crystal	space group	case	theory	remark	result
CoC₄N₂H₄Cl₂	-	point defect Si_C in a sheet, 1/8 substitution	HSE06	doubtful: the run may have ended in a false, metastable or unconverged electronic or spin state	theoretical largest energy gap near the Fermi level 2.571 eV; theoretical E_LUMO − E_HOMO 2.571 eV; total magnetic moment per cell 4 μ_B; largest single-site spin moment (m_max) 2.688 μ_B
MgCo	Fd-3m	neutral point defect Coᵢ, 24-atom supercell, Mg-rich conditions	PBEsol	-	ΔE_f 1.79 eV
IrCo2NiGa4	R-3m	(11-20) surface, 10.3 Å film	HSE06	doubtful: the cells may be in different spin or electronic states, so their differences needn't come from the stated change	electronic DOS in a window of about ±0.2 eV centered on the Fermi energy 0.259 states/eV per atom; spin polarization ratio near the Fermi energy -5.27 %
TiRu₄Si₃	Pmmm	-	mBEEF	-	theoretical bandgap 0.00 eV
TiNiGe half-Heusler(110) surface	-	d_slab = 7.9 Å	GW (G0W0 from r2SCAN)	doubtful	theoretical minimum direct band gap 0.552 eV
IrGe₂(110) surface	Fm-3m	d_slab = 16.7 Å	r2SCAN+SOC	-	work function 4.76 eV
Cs₂NbSeCl₅(100) surface	I4mm	d_slab = 7.3 Å	GAM	-	ionisation energy 6.30 eV
Zr₂TiNi(110) surface	P4mm	d_slab = 4.4 Å	r2SCAN	-	surface energy γ 1.60 J/m^2